DFT results

Calculations on Sc6Rh2Sn (#71) with r²SCAN yield a DOS at EF with SOC of 0.74 per eV per atom.
Calculations on In2Ti3S8 (#12) with r²SCAN yield an elastic constant C11 of 107 GPa, an elastic constant C12 of 50.2 GPa, an elastic constant C13 of 48.5 GPa, an elastic constant C22 of 124 GPa, an elastic constant C23 of 37.7 GPa and an elastic constant C33 of 116 GPa.
With r²SCAN shifted to the HSE06 gap, we obtain for Li4PdZrO6 (#5) a n∞ of 2.18, a clamped-ion dielectric permittivity ε(∞) of 4.76, a real refractive index (589 nm) of 2.28, an optical birefringence (λ → ∞) of 0.111, an optical birefringence at 589 nm of 0.133 and an Abbe's number of 16.
With r²SCAN, we obtain for Ti10Si3Sb3 (P-62m) a K0 of 129 GPa.
Calculations on Rb3Cu2ZnF9 (C2) with r²SCAN+U yield a number of 4p electrons per rubidium atom in filled states of 6.0, a rubidium 4p band centre (filled states only, valence band top at zero) of -7.69 eV, a number of 3d electrons per copper atom in filled states of 9.1, a copper 3d band centre (filled states only, valence band top at zero) of -2.94 eV, a number of 3d electrons per zinc atom in filled states of 10 and a zinc 3d band centre (filled states only, valence band top at zero) of -3.54 eV.
Calculations on Sc3Au2In3 (#189) with r²SCAN yield a wavelength of the reflectance dip of 400 nm and a minimum reflectance of the dip of 48 %.
With r²SCAN, we obtain for VMoPt2 (#123) a magnetic moment per atom of 0.11 μB/atom.
With r²SCAN, we obtain for CsRb2GeF7 (#127) an in-plane (ab) electron effective mass of 0.60 m₀ and a c-axis electron effective mass of 0.61 m₀.